crystal & system & functional & remark & result \\
\hline
free-standing (001) slab of polar orthorhombic (Pca21) HfO$_2$ with 6 cation layers & polar axis ∥ c, H$_2$O adsorbed on both sides (1 per side per 26 Å² cell), the positive side losing 1 H⁺ per cell to the negative side & HSE06 on r²SCAN+rVV10 geometries & not checked against measurements; sensitive to the arrangement of H; the k-mesh can miss a band edge & ionization energy at the positive polar face 7.77 eV; ionization potential (IP) of the negative polar face 6.48 eV; depth of the conduction band minimum below the vacuum level of the positive polar face 2.15 eV; E$_{vac}$ − E$_{CBM}$ at the negative polar face 0.86 eV; calculated band-gap energy (counting any surface states) 5.62 eV \\
a free-standing (201) film of 5 cation layers cut from antipolar orthorhombic (Pbca) ZrO2 & indexed on a 10.1 × 5.3 × 5.1 Å cell, bare & one-shot HSE06 on r²SCAN+rVV10 orbitals and geometries & this method missed its lab check; it may have no barrier to the lower form; only metastable; the k-mesh can miss a band edge & ionization energy from the bulk VBM at the surface with the higher vacuum level 7.73 eV; depth of the bulk valence band maximum below the lower of the two surface vacuum levels 7.44 eV \\
free-standing (011) slab of monoclinic (P21/c) Hf$_{0.5}$Zr$_{0.5}$O$_2$ with 6 cation layers & bare, with alternating planes of hafnium and zirconium & HSE06 on r²SCAN+rVV10 geometries & this method missed its lab check; the k-mesh can miss a band edge & ionisation energy from the bulk band edge (mean of both faces) 6.96 eV \\